Computed values

[RPBE on r²SCAN geometries] p(2×2)-reconstructed Si(100) slab (initially adsorbate-free, tilted dimers) with Cl added at a surface density of 3.4 nm⁻², recoil ejection of SiCl from the surface, kick along the outward normal to the group SiCl as a whole, which has 3 Si-Si bonds to the surface and whose Si lies 1.94 Å below the highest atom, 1.18 nm² cell at 0 K (remark: the same calculation in r2SCAN missed its lab check on differences between elements' cohesive energies): energy required to fully detach neutral SiCl without re-optimisation of either fragment = 5.18 eV